{"formula": "SnPu3Rb3Te8", "sg": "#166", "xc": "r²SCAN+rVV10", "plutonium site moment [Bohr magnetons]": 4.87}